First-principles data

[r2SCAN shifted to the HSE06 gap with spin–orbit coupling] RbK2NaI4 (P2/m): long-wavelength limit of the optical refractive index n∞ = 1.74, high-frequency relative permittivity = 3.04, real part of the complex refractive index at 589 nm = 1.79, optical birefringence (λ → ∞) = 0.002, birefringence at 589 nm = 0.002, Abbe value = 25
[r2SCAN meta-GGA] Hf₂Zr₃Al (Pmc2₁, No. 26): real relative permittivity (n² − k²) at 633 nm = -0.63, dielectric loss factor ε″ at 633 nm wavelength = 26
[r2SCAN meta-GGA] Hf₃Pt₁₂Cu (P4/mmm, No. 123): average Bader charge of Hf = 2.00 e, average Bader charge of Pt = -0.54 e, average Bader charge of Cu = 0.45 e
[r2SCAN meta-GGA] benitoite-type KMgP₃O₉: non-SOC r2SCAN band gap = 5.83 eV
[r2SCAN+U] Li₂Mn₂(SO₄)₃ (C2/c, No. 15): Mn quadrupolar coupling magnitude = 12.9 MHz, Mn NQR frequency ν_NQR (highest line) = 3.52 MHz
[r2SCAN meta-GGA] Nb₂Ru₃Si₂ (R3m, No. 160): rigidity modulus = 103 GPa, tensile modulus = 270 GPa, Poisson's ratio = 0.31, density = 8.44 g cm⁻³, bulk modulus of elasticity = 237 GPa, universal elastic anisotropy (AU) = 0.04
[r2SCAN meta-GGA] Sr₂RuSbO₆ (P2₁/c, No. 14): per-atom electron population of the occupied O(2p) states = 5.1, DOS-weighted average of E − E_VBM over occupied O 2p states = -4.21 eV
[r2SCAN meta-GGA] WCrFeAl (F4̄3m, No. 216): atomic volume = 13.0 A^3/atom
[r2SCAN+U+rVV10] Mn₃TeO₈ (C2/m, No. 12): total magnetic moment per atom = 0.00 Bohr magnetons per atom
[r2SCAN meta-GGA] BaPtO₂ (Cmcm, No. 63): ΔEf = -1.76 eV/atom
[r2SCAN+U] Li₂VF₆ (P4₂/mnm, No. 136): mean atomic spin moment of vanadium including its induced spin density = 1 μB
[HSE06 hybrid DFT] Am₅S₆ (C2/m, No. 12): computed Eg (one spin channel) = 3.58 eV
[r2SCAN meta-GGA] Hf2TiBi2 (Cmc21): ΔEf = -0.16 eV/atom
[r2SCAN meta-GGA] CsIrPoO₆ (Imma, No. 74): Ir-site μ_spin magnitude (incl. SOC) = 0.57 μB
[r2SCAN meta-GGA] CrNiPdPt (I-4m2): bulk modulus B0 = 188 GPa
[r2SCAN+U] NaV3(SO4)2(OH)6 (R-3m): principal component of the electric field gradient at the sodium site = -0.51 ×10²¹ V/m², electric field gradient asymmetry η at the sodium nucleus = 0.00, Na quadrupolar coupling magnitude = 1.28 MHz, Na NQR frequency ν_NQR (highest line) = 0.642 MHz, principal component of the electric field gradient at the vanadium site = 5.66 ×10²¹ V/m², electric field gradient asymmetry η at the vanadium nucleus = 0.60